scheelite-type lutetium orthovanadate (space group I4_1/a, tetragonal) by SG4 -> calculated largest eigenvalue gap in the neighborhood of the Fermi level 2.525 eV, calculated energy of the lowest unoccupied state relative to the highest occupied state 2.525 eV [expt.: LuVO4 (I41/amd): band gap = 3.8 eV (single crystal)]
Pt3CuAl8 intermetallic (space group C2/m, monoclinic), Pb-on-Pt substitution (site 2 of 2), sublattice concentration 1/9 by vdW-DF -> DOS within ~0.4 eV of E_F 0.350 states/eV per atom
Ag2 Cd1 Ge1 S4(100) slab (space group I-42m, tetragonal), 8.4 Å thin film by r²SCAN -> mean NN distance 2.307 Å, slab thickness between the outermost nuclei 8.668 Å, minimum atomic pair distance r_min 2.175 Å
SnGe5 (tin germanide) (space group P2_1/m, monoclinic), Ga-on-Sn substitution, sublattice concentration 1/8 by r²SCAN -> cell parameter a 7.126 Å, unit-cell edge length b 4.097 Å, c-axis length 10.07 Å, ⟨d_NN⟩ (dopant site, 4-fold coordination) 2.451 Å, volume change per atom -1.125 %
Cd3 Mg1 S1 Se3 (space group Cm, monoclinic), Be-on-Mg substitution, sublattice concentration 1/4 by HSE -> calculated largest eigenvalue gap in the neighborhood of the Fermi level 1.999 eV, calculated energy of the lowest unoccupied state relative to the highest occupied state 1.999 eV
CaMg5Cu2 intermetallic (space group Immm, orthorhombic), (010) face, 12.3 Å thin film by r2SCAN+rVV10 -> γ_surf 0.92 J m-2
gamma-molybdenum monocarbide (space group P-6m2, hexagonal) by HSE -> DOS within ~0.4 eV of E_F 0.164 states/eV per atom
Cs4BeP2 (cesium beryllium phosphide) (space group R-3m, rhombohedral) by r²SCAN -> elastic modulus C33 34.52 GPa, elastic modulus C44 4.94 GPa, ν_H 0.306, polycrystalline longitudinal sound velocity 2.631 km/s, transverse elastic wave velocity in the polycrystal 1.392 km/s, Debye temperature derived from elastic moduli 134.5 K
Ga6 P5 Sb1 (space group Cm, monoclinic) by r²SCAN -> cell parameter a 6.798 Å, unit-cell edge length b 11.78 Å, c-axis length 6.865 Å
TaWMo2Se8 (space group Imm2), Ga substituting for Mo, 1 in 4 by HISS (remark: doubtful: the cells may differ in a second way, such as a distortion that only some of them made, so their differences needn't come from the stated change) -> DOS within ~0.4 eV of E_F 0.250 states/eV per atom
Ca2MnI6, Br substituting for I in a sheet, 1 in 24 by r²SCAN -> E_vac − E_CBM 3.45 eV
Ba2PtSi (barium platinum silicide) (space group R3m, rhombohedral), neutral vacancy on the Pt sublattice, 28-atom supercell, referenced to the pure elements by optB86b-vdW (remark: doubtful: it includes the strain energy of another functional's geometry) -> ΔE_f 2.44 eV
Ba2 F4 O3 W1 (space group Cc, monoclinic), H-on-O substitution (site 2 of 3), sublattice concentration 1/12 by r2SCAN+D3(BJ)-ATM -> substitutional energy 4.26 eV
Al3 As2 In1 P2(11-20) slab (space group R3m, rhombohedral), 6.0 Å thin film by HSE -> calculated smallest direct gap 1.141 eV
Ba4HfZrO8 (barium hafnium zirconium oxide) (space group Cmmm, orthorhombic) by SCAN (remark: doubtful) -> CBM effective mass 0.54 m_0
Ca2Pd3Sn2 intermetallic (space group R3m, rhombohedral) by SevenNet-0 (machine-learned potential) -> formation energy -0.74 eV per atom